{"formula": "hexagonal CaCdGe", "sg": "No. 189", "case": "fixed CaCdSn cell", "xc": "DFT (PBEsol)", "DOS near EF (about ±0.2 eV) [states/eV per atom]": 0.169}
{"formula": "TaW4Nb3", "sg": "Cmmm", "case": "+2.25% shear strain between [001] and [010]", "xc": "r2SCAN meta-GGA", "DOS near EF (about ±0.2 eV) [states/eV per atom]": 0.674, "strain-induced change in total energy [meV/atom]": 2.683, "σ_shear [GPa]": 2.349}
{"formula": "orthorhombic In3AlNSb3", "sg": "No. 25", "case": "-1% (001) biaxial strain", "xc": "DFT (PBE)", "DOS near EF (about ±0.2 eV) [states/eV per atom]": 0.238, "strain-induced change in total energy [meV/atom]": 1.194, "mean biaxial stress (tension positive) [GPa]": -0.632}
{"formula": "rhombohedral Na2V2O3S3", "sg": "No. 160", "xc": "r2SCAN meta-GGA", "remark": "doubtful", "DOS near EF (about ±0.2 eV) [states/eV per atom]": 0.321}
{"formula": "orthorhombic Ta3Al5", "sg": "No. 47", "case": "applied [010]–[001] shear of +3%", "xc": "DFT (PBEsol)", "DOS near EF (about ±0.2 eV) [states/eV per atom]": 0.501, "strain-induced change in total energy [meV/atom]": 4.272, "σ_shear [GPa]": 2.841}
{"formula": "hexagonal Fe2Si", "sg": "No. 194", "case": "fixed Fe2Ge cell", "xc": "BLYP", "DOS near EF (about ±0.2 eV) [states/eV per atom]": 0.984, "spin polarization ratio near the Fermi energy [%]": -44.09, "maximum local spin moment [μB]": 2.186}
{"formula": "ThSi", "sg": "P63/mmc", "case": "+1.5% uniaxial strain along [0001]", "xc": "DFT-LDA", "DOS near EF (about ±0.2 eV) [states/eV per atom]": 0.438, "⟨vF⟩ [10⁵ m/s]": 2.660, "strain-induced change in total energy [meV/atom]": 3.886, "σ_uniaxial (tensile > 0) [GPa]": 2.527}
{"formula": "tetragonal Pb2RuNbO6", "sg": "No. 123", "xc": "DFT (PBEsol)", "DOS near EF (about ±0.2 eV) [states/eV per atom]": 0.329, "spin polarization ratio near the Fermi energy [%]": -32.88, "maximum local spin moment [μB]": 0.726}
{"formula": "InBSb2", "sg": "P3m1", "xc": "DFT-LDA", "DOS near EF (about ±0.2 eV) [states/eV per atom]": 0.263, "⟨vF⟩ [10⁵ m/s]": 4.801}
{"formula": "orthorhombic In3AlN2Sb2", "sg": "No. 35", "xc": "DFT (PBE)", "DOS near EF (about ±0.2 eV) [states/eV per atom]": 0.280}
{"formula": "orthorhombic NbMo", "sg": "No. 65", "case": "biaxially strained by +3% in the (100) plane, cell otherwise fixed", "xc": "DFT (PBE)", "DOS near EF (about ±0.2 eV) [states/eV per atom]": 0.736, "⟨vF⟩ [10⁵ m/s]": 6.571, "strain-induced change in total energy [meV/atom]": 44.71, "mean biaxial stress (tension positive) [GPa]": 13.02}
{"formula": "trigonal EuSnN2", "sg": "No. 156", "xc": "DFT (PBE)", "remark": "doubtful", "DOS near EF (about ±0.2 eV) [states/eV per atom]": 1.098, "spin polarization ratio near the Fermi energy [%]": 89.11}
{"formula": "orthorhombic Zr2Ti2NbN5", "sg": "No. 71", "case": "+1.5% (100) biaxial strain", "xc": "r2SCAN meta-GGA", "DOS near EF (about ±0.2 eV) [states/eV per atom]": 0.393, "mean biaxial stress (tension positive) [GPa]": 7.711}
{"formula": "rhombohedral Al2NiAg", "sg": "No. 160", "xc": "vdW-DF-C09", "DOS near EF (about ±0.2 eV) [states/eV per atom]": 0.452, "⟨vF⟩ [10⁵ m/s]": 5.593}
{"formula": "orthorhombic IrPdSi2", "sg": "No. 31", "case": "biaxially strained by +3% in the (001) plane, cell otherwise fixed", "xc": "DFT (PBE)", "DOS near EF (about ±0.2 eV) [states/eV per atom]": 0.198, "strain-induced change in total energy [meV/atom]": 32.42, "mean biaxial stress (tension positive) [GPa]": 10.96}
{"formula": "tetragonal Ce2TeS", "sg": "No. 123", "case": "-1% (100) biaxial strain", "xc": "DFT (PBEsol)", "remark": "doubtful", "DOS near EF (about ±0.2 eV) [states/eV per atom]": 3.109, "spin polarization ratio near the Fermi energy [%]": 60.56}